* vitreous Al2O3, reaction Al-O + HF → Al-F + H-O of one molecule with one Al-O bond, prior to adsorption, one representative bond of length 1.74 Å between the Al to be attacked (bound to 4 O) and the leaving O (bound to 3 Al, at 114° and 116° to the bond): r²SCAN+rVV10 (remark: a learned potential made the glass) Bader charge of the attacked Al 2.48 e, Bader charge of the leaving O -1.67 e
* vitreous Al2SiO5, reaction Al-O + H2O → Al-OH + H-O of one molecule with one Al-O bond, at one 1.87 Å bond picked as typical, with the attacked Al bonded to 5 O, and the leaving O to 4 Al at angles of 84°, 123° and 138° to the bond, before the molecule comes: r²SCAN+rVV10 (remark: a learned potential made the glass) Bader charge of the attacked Al 2.51 e, Bader charge of the leaving O -1.68 e